Computed values

1. interstitial hydrogen (H) at the coincident interface between N-terminated wurtzite AlN(000-1) and NiAl(110), solute coverage 1 atom per 0.93 nm², 8:11 coincidence cell, 12.4° rotation, AlN strained 3.7% and -2.7%: DFT (r2SCAN) (remark: not checked against measurements; an idealized interface, with no sites tried inside the AlN; the conductor would break within itself first; includes a transfer of charge that parted faces wouldn't have) free-surface segregation energy from an interstitial site in bulk NiAl (negative if bound) (solute on the AlN fracture surface) -3.22 eV